DFT results

Compound & Space group & Case & Theory & Remark & γ_surf [J/m²] & measured \\
\hline
orthorhombic Sn4Pt (001) & Ccce & 6.4 Å thick film & PET-OMat-S (machine-learned potential) & - & 0.54 & - \\
PtNiSi2 & Pmn21 & (100) surface, 3.5 Å film & CHGNet 0.3.0 (machine-learned potential) & - & 0.93 & - \\
LiIn & Pm-3m & (110) surface, 14.2 Å film & DFT (PBEsol) & - & 0.49 & - \\
orthorhombic NbWO4 (010) & Cmmm & 7.0 Å thick film & PET-MAD-S 1.6 (machine-learned potential) & - & 1.34 & - \\
Hf2TaNbC4 & P4/mmm & (110) surface, 4.6 Å film & PET-MAD-S 1.6 (machine-learned potential) & - & 1.89 & - \\
Ga2Al3 & Immm & (010) surface, 4.1 Å film & DFT (PBEsol) & - & 0.94 & - \\
zinc blende gallium(III) nitride (110) & F-43m & 11.3 Å thick film & DFT (r2SCAN) & doubtful: it includes the strain energy of another functional's geometry & 1.98 & - \\
monoclinic Mo2WTa2 (010) & Cm & 4.5 Å thick film & PET-OMat-S (machine-learned potential) & - & 2.67 & - \\
Ni3Si & Pm-3m & (111) surface, 8.0 Å film & PET-OMat-S (machine-learned potential) & - & 1.87 & - \\
body-centered cubic gold (111) & - & 17.8 Å thick film & WC & doubtful: it includes the strain energy of another functional's geometry & 1.20 & Au (Fm-3m): mean surface energy = 1.41 J/m² (at melting point, in vacuum, zero creep) \\
NiSi2 & Fm-3m & (110) surface, 5.8 Å film & DFT (PBE) & - & 1.26 & - \\
Nb3Au2 & I4/mmm & (001) surface, 22.7 Å film & PET-MAD-S 1.6 (machine-learned potential) & - & 1.47 & - \\
rock-salt PbTe & Fm-3m & (001) surface, 16.1 Å film & PET-OMAD-S (machine-learned potential) & - & 0.22 & - \\
hexagonal trisodium bismuthide (0001) & P63/mmc & 19.3 Å thick film & DFT (LDA) & - & 0.35 & - \\
Ruddlesden-Popper Ba2SnO4 & I4/mmm & (001) surface, 6.6 Å film & vdW-DF-cx & - & 0.74 & - \\
orthorhombic MnVB2 (010) & Amm2 & 6.0 Å thick film & MACE-MPA-0 (machine-learned potential) & - & 3.26 & - \\
alpha-Ti & P63/mmc & (0001) surface, 9.2 Å film & MEAM (force field) & - & 2.14 & Ti (P63/mmc): mean surface energy = 1.7 J/m² \\
Nb3Mo4 & C2/m & (001) surface, 7.1 Å film & PBE+rVV10L & doubtful: it includes the strain energy of another functional's geometry & 3.24 & - \\
tetragonal germanium oxide (001) & - & 7.2 Å thick film & PW91 & doubtful: it includes the strain energy of another functional's geometry & 1.98 & - \\
AuAg & R-3m & (11-20) surface, 4.3 Å film & DFT (PBEsol) & - & 1.20 & - \\
Pb4SnSe5 & I4/mmm & (100) surface, 8.8 Å film & DFT (PBEsol) & doubtful: it includes the strain energy of another functional's geometry & 0.36 & - \\
tetragonal CuBiSeO (100) & P4/nmm & 4.0 Å thick film & RPBE & doubtful: it includes the strain energy of another functional's geometry & 0.19 & - \\
WMo2 & C2/m & (010) surface, 8.9 Å film & EAM (force field) & - & 2.32 & - \\
Ag2CuSn & Pmn21 & (100) surface, 6.9 Å film & PET-OMat-S (machine-learned potential) & - & 0.64 & - \\